Calculated properties

Calculations on GaSc3O6 (space group R3, no. 146) (+3% isotropic strain within the (11-20) plane) with revTPSS yield a hole conductivity effective mass (directional harmonic mean) of 1.234 m0.